- LaFe4Al8 in I4/mmm, tetragonal: HSE06 average DOS within approximately ±0.4 eV of the Fermi level 0.305 states/eV per atom, spin polarization ratio near the Fermi energy -25.74 %, maximum local spin moment 2.766 μ_B
- La3Ti2N6 in I4/mmm, tetragonal: HSE06 average DOS within approximately ±0.4 eV of the Fermi level 0.198 states/eV per atom
- Co3SiGe in Cm, monoclinic: r²SCAN-L average DOS within approximately ±0.4 eV of the Fermi level 0.510 states/eV per atom
- Nb2In in I4/mmm: r2SCAN average DOS within approximately ±0.4 eV of the Fermi level 0.807 states/eV per atom
- Mg4PdAg2Sn in R-3m, rhombohedral, neutral tin-on-magnesium antisite (Sn_Mg) (14-fold site), 32-atom simulation cell: HSE06 average DOS within approximately ±0.4 eV of the Fermi level 0.238 states/eV per atom
- La2CuSi2 in C2/m, monoclinic, antimony replacing silicon (Sb_Si) (3-fold site), 1 out of 12: AM05 average DOS within approximately ±0.4 eV of the Fermi level 0.635 states/eV per atom
- ScZrBi in I4/mmm, tetragonal, tantalum replacing zirconium (Ta_Zr), 1 out of 10: BEEF-vdW average DOS within approximately ±0.4 eV of the Fermi level 0.972 states/eV per atom
- Mo5B3 in Fmmm, orthorhombic, gallium replacing boron (Ga_B) (10-fold site), 1 out of 12: r2SCAN average DOS within approximately ±0.4 eV of the Fermi level 0.504 states/eV per atom
- niobium in Im-3m, cubic, substitutional aluminum atom (Al_Nb), 1 out of 32: HSE06 average DOS within approximately ±0.4 eV of the Fermi level 1.110 states/eV per atom
- Sn4GeSi3 in R3m, rhombohedral: PBEsol (remark: doubtful: the average over energy may be far from the value at the Fermi level itself, and can even change the other way) average DOS within approximately ±0.4 eV of the Fermi level 0.218 states/eV per atom
- SrAu2ZnSn in I-4m2, Al substituting for Zn, 1 in 5: LDA average DOS within approximately ±0.4 eV of the Fermi level 0.441 states/eV per atom
- IrNi5 in P-62m, hexagonal, neutral iridium monovacancy (V_Ir), 36-atom simulation cell: r2SCAN average DOS within approximately ±0.4 eV of the Fermi level 1.180 states/eV per atom, spin polarization ratio near the Fermi energy -69.54 %, net spin magnetization integrated over the cell 28 μ_B, maximum local spin moment 0.909 μ_B